| compound | space group | case | method | remark | result |
|---|---|---|---|---|---|
| rock-salt NbC | Fm-3m | Cu substituting for Nb, 1 in 16 | r2SCAN+SOC | - | N(E) within ~0.4 eV of E_F 0.392 states/eV per atom |
| SnGe10Si | P3m1 | neutral Ge vacancy (site 9 of 10), 48-atom cell | r2SCAN+rVV10 | doubtful | total spin magnetic moment of the cell 0.220 μ_B; maximum local spin moment 0.049 μ_B |
| BaPdP | P213 | neutral P interstitial, 24-atom cell, from the pure elements | r²SCAN | - | energy of formation 1.4 eV |
| MgTiCu4 | P4/mmm | neutral Ti vacancy, 24-atom cell, from the pure elements | r²SCAN | - | energy of formation 2.2 eV |